Simulation summary

TcSi₂₃O₄₄(BO₃) (P1, #1) | r2SCAN | computed bandgap 1.80 eV
niccolite (NiAs) | PBEsol | E_form -0.33 eV atom⁻¹; vs measured: formation enthalpy -73.291 kJ/mol, or -0.37981 eV/atom (single crystal, 298.15 K)